Calculated properties

| crystal | symmetry | method | remark | calculated direct gap E<sub>g</sub>,dir [eV] |
|---|---|---|---|---|
| BiSbTe3 | P2/m | PBE+D3 | doubtful: the gap is so narrow that the bands may be crossed or inverted | 0.075 |